DFT results

According to r²SCAN+rVV10, the (0001) face of rhombohedral Bi2GeS4 (space group R-3m) has a surface energy per unit area of 0.14 J/m2.

According to DFT-r2SCAN, the (20-21) face of GaTa2C MAX phase (space group P6_3/mmc) has a surface energy per unit area of 2.23 J/m2.

According to DFT-r2SCAN, the (100) surface of Zn5Ga12O2N14 (space group Pm) has a surface energy per unit area of 1.58 J/m2.

According to DFT-r2SCAN, the (10-11) face of rhombohedral InCd3Mg3 (space group R3) has a surface energy per unit area of 0.63 J/m2.

At the DFT-r2SCAN level, the (012) face of triclinic Al10NiMgTl2F36 (space group P-1) (remark: may be polar) shows a surface energy per unit area of 0.90 J/m2.

According to DFT-r2SCAN, the (111) surface of Cs2NaErF6 (space group Fm-3m) has a surface energy per unit area of 0.41 J/m2.

At the r²SCAN+rVV10 level, the (105) surface of SrBe11As2P6 (space group I-4m2) (remark: may be polar) shows a surface energy per unit area of 0.92 J/m2.

According to r²SCAN+rVV10, the (010) face of orthorhombic Nb3BiSbTe5 (space group Fmm2) (remark: may be polar) has a surface energy per unit area of 1.01 J/m2.

At the r²SCAN+rVV10 level, the (0001) face of trigonal Zn2NaKAs2 (space group P-3m1) shows a surface energy per unit area of 0.54 J/m2.

At the r²SCAN+rVV10 level, the (11-1) face of monoclinic RuBiTe (space group P2_1/c) shows a surface energy per unit area of 1.24 J/m2.

At the r²SCAN+rVV10 level, the (100) face of orthorhombic Cd3MgTe4 (space group Amm2) shows a surface energy per unit area of 0.40 J/m2.

At the DFT-r2SCAN level, the (100) face of CaO shows a surface energy per unit area of 0.79 J/m2. When CaO (Fm-3m) is measured, the mean surface energy is 1.3 J/m².

At the DFT-r2SCAN level, the (51-2) surface of AgMgGaSe3 (space group Cm) shows a surface energy per unit area of 0.41 J/m2.

According to DFT-r2SCAN, the (112) face of tetragonal Mo3V2H (space group I-4m2) has a surface energy per unit area of 2.99 J/m2.

According to DFT-r2SCAN, the (10-1) face of monoclinic MnCr3B8 (space group Pm) has a surface energy per unit area of 2.27 J/m2.

According to r²SCAN+rVV10, the (110) face of monoclinic SnZnCs2Te4 (space group C2/c) has a surface energy per unit area of 0.29 J/m2.

At the DFT-r2SCAN level, the (100) face of orthorhombic Ir3LiO8 (space group Cmmm) shows a surface energy per unit area of 1.02 J/m2.

According to r²SCAN+rVV10, the (310) face of monoclinic NO2F (space group C2/c) has a surface energy per unit area of 0.09 J/m2.

According to r²SCAN+rVV10, the (101) face of monoclinic Mo3Bi2Te3 (space group C2/m) has a surface energy per unit area of 0.30 J/m2.

According to DFT-r2SCAN, the (100) face of orthorhombic TaMnO4 (space group Cmmm) has a surface energy per unit area of 0.39 J/m2.

At the r²SCAN+D4 level, the (01-13) face of trigonal Al2ScC2 (space group P-3m1) shows a surface energy per unit area of 1.42 J/m2.

According to DFT-r2SCAN, the (101) face of orthorhombic Mo3C2 (space group Pnnm) has a surface energy per unit area of 2.33 J/m2.

At the DFT-r2SCAN level, the (11-1) face of monoclinic SmHfZr4GeNbO16 (space group P2) shows a surface energy per unit area of 0.97 J/m2.

According to DFT-r2SCAN, the (110) face of monoclinic Ti3Al2MgO10 (space group Cm) has a surface energy per unit area of 1.03 J/m2.